Task: estimate the r²SCAN result for LaFe2B2 in I4/mmm.
Answer: volume-normalised absorption cross-section of a small spherical particle in water over 400–700 nm 14 μm²/μm³ and volume-normalised absorption cross-section of a small spherical particle in water over 700–1350 nm 7.0 μm²/μm³

Task: estimate the r²SCAN result for PtAgAu2 in P4/mmm.
Answer: volume-normalised absorption cross-section of a small spherical particle in water over 400–700 nm 22 μm²/μm³ and volume-normalised absorption cross-section of a small spherical particle in water over 700–1350 nm 4.9 μm²/μm³